DFT results

r2SCAN gives Ta5Ru6Sn in P2/m a reflectance at 450 nm of 54 %, a reflectance at 550 nm of 54 %, a reflectance at 633 nm of 55 % and a reflectance at 650 nm of 55 %.
r2SCAN gives La2AgSn3 in Fmmm a reflectance at 450 nm of 48 %, a reflectance at 550 nm of 49 %, a reflectance at 633 nm of 53 % and a reflectance at 650 nm of 53 %.
r2SCAN predicts that CaRuSn2 in Cmcm has a reflectance at 450 nm of 43 %, a reflectance at 550 nm of 42 %, a reflectance at 633 nm of 45 % and a reflectance at 650 nm of 45 %.
r2SCAN gives TiRuRhSn in F-43m a reflectance at 450 nm of 56 %, a reflectance at 550 nm of 50 %, a reflectance at 633 nm of 50 % and a reflectance at 650 nm of 50 %.
r2SCAN gives ZrNbAl6 in P4/mmm a reflectance at 450 nm of 53 %, a reflectance at 550 nm of 51 %, a reflectance at 633 nm of 49 % and a reflectance at 650 nm of 50 %.
r2SCAN gives SrNiGa in P4/nmm a reflectance at 450 nm of 47 %, a reflectance at 550 nm of 49 %, a reflectance at 633 nm of 50 % and a reflectance at 650 nm of 50 %.
r2SCAN+rVV10 gives Ba12In3O4 in Im-3 a reflectance at 450 nm of 39 %, a reflectance at 550 nm of 39 %, a reflectance at 633 nm of 37 % and a reflectance at 650 nm of 38 %.
r2SCAN gives Ga3Al in Cmmm a reflectance at 450 nm of 94 %, a reflectance at 550 nm of 94 %, a reflectance at 633 nm of 95 % and a reflectance at 650 nm of 95 %.
r2SCAN gives YPt10Bi in Pmmm a reflectance at 450 nm of 59 %, a reflectance at 550 nm of 63 %, a reflectance at 633 nm of 64 % and a reflectance at 650 nm of 64 %.
r2SCAN gives UPb in I4_1/amd a reflectance at 450 nm of 55 %, a reflectance at 550 nm of 56 %, a reflectance at 633 nm of 55 % and a reflectance at 650 nm of 55 %.
r2SCAN gives ScNi9Zn2 in P4/mmm a reflectance at 450 nm of 55 %, a reflectance at 550 nm of 65 %, a reflectance at 633 nm of 69 % and a reflectance at 650 nm of 70 %.
r2SCAN+rVV10 predicts that SrLaPt in Pmmn has a reflectance at 450 nm of 35 %, a reflectance at 550 nm of 59 %, a reflectance at 633 nm of 59 % and a reflectance at 650 nm of 59 %.